Formula, Space group, System, Method, Remark, Interaction energy of the pair (negative for attraction) [eV]
AgPd₈ZnZr₂, I4mm, intermediate defect pair, DFT-HSE06, doubtful: it includes the strain energy of another functional's geometry, -1.022
B₇CSc₄, Cmmm, closely spaced impurity pair, PET-MAD-S 1.6 (machine-learned potential), -, 0.649
AgRh₈W₃, P-1, intermediate defect pair, r²SCAN+SOC, doubtful: it includes the strain energy of another functional's geometry, -0.104
C₈GeMg₈N₁₅, R3m, closely spaced impurity pair, DFT-HSE06, doubtful: it includes the strain energy of another functional's geometry, -3.000